Task: estimate the LAK on r²SCAN geometries result for an O atom (bonded to 2 In and 2 Zn; 2.69 Å from the defect) at an O vacancy holding two H (charge 0; as two H on metals; the missing O was bonded to 2 Ga and 1 Zn; nearest metals Zn at 1.8 Å, Ga at 2.0 Å, Ga at 2.2 Å, In at 3.6 Å and Zn at 3.7 Å) in amorphous InGaZnO4 (cooled at 270 K/ps) (remark: such values missed their lab check; a learned potential made the glass; includes a lasting rearrangement of the glass).
Answer: ¹⁷O C_Q 1.17 MHz

Q: What does HSE06 on r²SCAN geometries give for an O atom (bonded to 1 In, 1 Ga and 2 Zn; 2.72 Å from the defect) at interstitial H (charge -1; as a hydroxyl; nearest metals In at 2.5 Å, In at 2.6 Å, Zn at 2.6 Å, Zn at 2.8 Å and In at 2.9 Å) in a-InGaZnO (In:Ga:Zn = 1:1:2) (remark: such values missed their lab check; a learned potential made the glass; metals trap two of the electrons, and in HSE06 such forms are almost never as stable as charge +1)?
A: The ¹⁷O C_Q is 2.36 MHz.